At the r2SCAN with HSE06 band edges level, a vacancy on the K sublattice (V_K) in KCuZrSe3 in Cmcm (under the most favorable growth conditions for the defect) shows a formation energy with Fermi level in mid gap of -0.39 eV.
According to HSE06, Be vacancy in Be5Te3Se2 in I-4m2 (site 2a at 0 0 0) (remark: further charges may be stable) has a transition level above valence band (-1/-2) of 0.55 eV and a transition level below conduction band (-1/-2) of 2.11 eV.